Calculated properties

[GGA-PBEsol] V2IrB2 in Pnnm, #58: calculated density = 10.50 g/cm3, signed distance to the hull of all other phases (positive above) = 47 meV per atom, density of states at the Fermi energy = 0.55 per eV per atom
[r²SCAN] Cu6Ge in R-3m, #166: calculated density = 8.97 g/cm3, signed distance to the hull of all other phases (positive above) = 35 meV per atom, cohesive energy (E_coh) = 3.86 eV/atom, density of states at the Fermi energy = 0.27 per eV per atom
[r²SCAN] Ta4Nb3 in R-3m, #166: calculated density = 13.19 g/cm3, signed distance to the hull of all other phases (positive above) = 9 meV per atom, cohesive energy (E_coh) = 7.30 eV/atom, density of states at the Fermi energy = 1.26 per eV per atom
[optB86b-vdW] GeSiSe3 in C2/m: calculated density = 4.51 g/cm3, signed distance to the hull of all other phases (positive above) = 49 meV per atom
[r²SCAN] NiGaSi in F-43m, #216: calculated density = 6.26 g/cm3, signed distance to the hull of all other phases (positive above) = 24 meV per atom, cohesive energy (E_coh) = 4.40 eV/atom, density of states at the Fermi energy = 0.30 per eV per atom
[r2SCAN+rVV10] Sr19Al9N9 in C2/m, #12: calculated density = 3.55 g/cm3, signed distance to the hull of all other phases (positive above) = 267 meV per atom, cohesive energy (E_coh) = 3.62 eV/atom, density of states at the Fermi energy = 0.21 per eV per atom
[r²SCAN] CaPd2O4 in I4_1/a, #88: calculated density = 6.20 g/cm3, signed distance to the hull of all other phases (positive above) = 90 meV per atom, cohesive energy (E_coh) = 4.41 eV/atom, density of states at the Fermi energy = 0.52 per eV per atom
[r²SCAN] LaZn2Al2 in I4/mmm: calculated density = 5.44 g/cm3, signed distance to the hull of all other phases (positive above) = -36 meV per atom, cohesive energy (E_coh) = 3.32 eV/atom, density of states at the Fermi energy = 0.30 per eV per atom
[r²SCAN] ErCo2In in Pmma, #51: calculated density = 9.37 g/cm3, signed distance to the hull of all other phases (positive above) = -2 meV per atom, density of states at the Fermi energy = 0.52 per eV per atom
[r²SCAN] AlB2-type ThAl2: calculated density = 6.76 g/cm3, cohesive energy (E_coh) = 4.88 eV/atom, density of states at the Fermi energy = 0.15 per eV per atom; vs measured: density 6.84 g/cm³ (AlB2 type, powder, experimental density)
[r2SCAN+rVV10] LiCuSe2 in P21/c: calculated density = 5.06 g/cm3, signed distance to the hull of all other phases (positive above) = 82 meV per atom, cohesive energy (E_coh) = 3.34 eV/atom
[r²SCAN] half-Heusler ScAuSn in F-43m, #216: calculated density = 8.55 g/cm3, cohesive energy (E_coh) = 4.00 eV/atom
[r2SCAN+rVV10] Nb3As in P4_2/n, #86: calculated density = 8.52 g/cm3, signed distance to the hull of all other phases (positive above) = -30 meV per atom, cohesive energy (E_coh) = 6.37 eV/atom, density of states at the Fermi energy = 0.60 per eV per atom
[r²SCAN] Ca3Al2N4 in P212121: calculated density = 3.12 g/cm3, signed distance to the hull of all other phases (positive above) = -14 meV per atom, cohesive energy (E_coh) = 4.96 eV/atom; vs measured: Ca3Al2N4 (monoclinic, first polymorph): density 3.097 g/cm³ (single crystal, calculated from X-ray cell)
[r2SCAN+U] CaLaFeWO6 in P1, #1: calculated density = 6.84 g/cm3, signed distance to the hull of all other phases (positive above) = 51 meV per atom
[r2SCAN+rVV10] Ag3BiTe4 in C2/m: calculated density = 7.42 g/cm3, signed distance to the hull of all other phases (positive above) = 48 meV per atom, cohesive energy (E_coh) = 2.84 eV/atom, density of states at the Fermi energy = 0.06 per eV per atom